First-principles data

Crystal	Symmetry	Case	Method	Remark	Result	measured
Li2SrSnSe4	I-42m	-	r2SCAN-L	-	mean atomic volume 25.7 Å³ per atom	-
ordered Ba1.5Sr0.5HfS4	C2, monoclinic	-	HSE06 hybrid DFT	-	E_f -2.04 eV atom⁻¹	-
FrAuSe	Cmcm, orthorhombic	-	PET-MAD-S 1.6 (machine-learned potential)	doubtful: it relaxed to a cell whose proportions differ from the given one's by over 8%	mean atomic volume 38.9 Å³ per atom	-
ordered In0.5Al0.5P0.5As0.5	P3m1, trigonal	-	M06-2X	-	calculated lowest direct bandgap 3.905 eV	-
Ag3NbS2Te2	C2, monoclinic	-	r2SCAN meta-GGA	-	direction-averaged hole mass mh (harmonic mean) 0.739 m_0; GH 8.44 GPa; Hill-averaged Young's modulus 23.84 GPa; Voigt-Reuss-Hill Poisson ratio ν_VRH 0.412; polycrystalline P-wave velocity 3.192 km/s	-
InAl3P2Sb2	Cm	+1% biaxial strain in the (001) plane	r2SCAN meta-GGA	-	mean atomic volume 26.2 Å³ per atom	-
Ba2MnTeO6	Fm-3m, cubic	(001)-plane biaxial strain: -0.75%	MACE-MPA-0 (machine-learned potential)	not the ground state; without LO-TO splitting	top zone-centre optical mode 678 cm⁻¹	-
RbCaSbI6	P312, trigonal	-	DFT (PBEsol)	doubtful	direction-averaged hole mass mh (harmonic mean) 4.715 m_0	-
Ti2NbCu	Fm-3m	on the lattice of Ti2NbPd	WC+SOC	-	electronic density of states near the Fermi level (within about 0.2 eV) 0.990 states/eV per atom; average vF 2.550 10⁵ m/s	-
Ga3B4P7	I-4m2	at 1.5 GPa	MACE-MPA-0 (machine-learned potential)	-	lowest zone-center optical phonon frequency (negative if imaginary) 71.75 cm⁻¹	-
BaSr2Mg	Fm-3m, cubic	-	DFT (PBEsol)	-	mean atomic volume 42.4 Å³ per atom	-
indium orthovanadate (InVO4)	I4_1/a, tetragonal	-	r2SCAN+D3(BJ)-ATM	-	relative permittivity εr (electronic contribution, averaged over directions) 5.318; long-wavelength refractive index n∞ averaged over polarisation directions 2.306; birefringence (ne − no) -0.141	-
ordered Cd0.8Hg0.2Se	R3m, rhombohedral	at a pressure of 2 GPa	r2SCAN meta-GGA	-	lowest zone-center optical phonon frequency (negative if imaginary) 16.72 cm⁻¹	-
Bi2Ti4O11	C2/m	-	DFT (PBEsol)	-	calculated band-gap energy 2.11 eV	Bi2Ti4O11 (monoclinic, C2/c): optical gap 3.24 eV (powder, UV-Vis diffuse reflectance)
ordered MgS0.5Se0.5	R-3m, rhombohedral	(0001)-plane biaxial strain: +1%	r2SCAN meta-GGA	-	mean atomic volume 19.2 Å³ per atom	-
pyrite-type GeN2	Pa-3, cubic	at a pressure of 5 GPa	SevenNet-l3i5 (machine-learned potential)	-	mean atomic volume 8.8 Å³ per atom	-
SrCaPt3Zn	R3m	at 20 GPa	rMS-RPBEl	-	electronic density of states near the Fermi level (within about 0.2 eV) 0.245 states/eV per atom	-
ordered Cs1.5Rb0.5NaP	P3m1, trigonal	-	r2SCAN meta-GGA	-	lattice parameter a 5.276 Å; cell parameter along the c axis 12.57 Å; crystallographic density Dx 3.245 g/cm3; average nearest-neighbor distance ⟨dNN⟩ 3.327 Å	-
ZrPt6Si4	P-6m2, hexagonal	-	r2SCAN meta-GGA	-	E_f -0.81 eV atom⁻¹	-
V3Pd2	I4/mmm, tetragonal	-	HSE06 hybrid DFT	without LO-TO splitting	top zone-centre optical mode 344 cm⁻¹	-
NbWMo2	F-43m, cubic	-	DFT (PBEsol)	-	mean atomic volume 15.9 Å³ per atom	-
δ-Pd2Al3	P-3m1	at 4.5 GPa	HSE06 hybrid DFT	without LO-TO splitting	top zone-centre optical mode 353 cm⁻¹	-
TiIrCu	I4mm, tetragonal	-	MACE-MPA-0 (machine-learned potential)	-	lowest zone-center optical phonon frequency (negative if imaginary) 129.7 cm⁻¹	-
TaNi2	P6/mmm	on the lattice of MoNi2	DFT-LDA	-	electronic density of states near the Fermi level (within about 0.2 eV) 1.092 states/eV per atom; average vF 3.826 10⁵ m/s; highest spin moment of any atom 0.000 μB	-
CsKNaAs	P-3m1, trigonal	in the CsKNaP lattice	DSH	-	calculated band-gap energy 1.08 eV	-
Pb5SnS4Se2	P-3m1	+2.4% biaxial strain in the (11-20) plane, other dimensions held	r2SCAN meta-GGA	-	calculated lowest direct bandgap 0.605 eV	-
PtO2	Pa-3	-	DFT-LDA	-	mean atomic volume 9.5 Å³ per atom	-
HgZn2SSe2	Imm2, orthorhombic	-	r2SCAN meta-GGA	-	Tr(κL)/3 at 300 K 2.255 W/mK; orientation-averaged phonon thermal conductivity at 300 K for isotopically pure material 2.296 W/mK	-
BaCaZnTe3	Cmcm, orthorhombic	-	HSE06 hybrid DFT	-	calculated band-gap energy 2.12 eV	-
Si6CSn2Ge3	C2, monoclinic	(001)-plane biaxial strain: +1.6%	r2SCAN meta-GGA	-	lattice parameter a 12.34 Å; unit cell dimension b 5.585 Å; cell parameter along the c axis 7.757 Å; crystallographic density Dx 4.164 g/cm3; average nearest-neighbor distance ⟨dNN⟩ 2.241 Å; shortest Ge–neighbor distance in the first coordination shell 2.366 Å	-
YRu2P2	I4/mmm, tetragonal	-	rSCAN	-	E_f -1.13 eV atom⁻¹	-
AuAg2Sn	P4/mmm, tetragonal	-	HSE06 hybrid DFT	-	calculated band-gap energy 0.00 eV	-